Simulation summary

| Formula | Symmetry | System | Theory | Result |
|---|---|---|---|---|
| GeSi2N4 | Cc | -3% uniaxial strain along [001] | HSE06@PBE | computed direct gap E_g,dir 5.013 eV |
| TaW2ReSe8 | Pmm2 | +1.6% uniaxial strain along [001], other dimensions held | PBE+D3(BJ) | density of states within about 0.4 eV of the Fermi energy 0.380 states/eV per atom; strain energy per atom 2.514 meV atom⁻¹; longitudinal stress in uniaxial tension (+) or compression (−) 2.521 GPa |
| ordered Ge0.125Si0.875 | P3m1 | - | MACE-MPA-0 (machine-learned potential) | volume per atom 21 Å³/atom |
| CuZn2Te3 | P3m1 | at 2 GPa | PBE+D3+SOC | computed VBM–CBM gap 0.0 eV |
| In2GaAlAs4 | Pm | -1.5% biaxial strain in the (100) plane | DFT (PBEsol) | computed VBM–CBM gap 0.0 eV |
| Ti2S3O | Amm2 | -0.8% uniaxial strain along [010] | DFT (PBEsol) | computed VBM–CBM gap 0.0 eV |
| barium chloride | Pnma | -2.25% biaxial strain in the (100) plane, other dimensions held | DFT (PBEsol) | CBM effective mass 0.66 mₑ |
| ordered Sn1.5Ge3.5C | Cm | - | DFT (PBEsol) | formation enthalpy 0.5 eV per atom |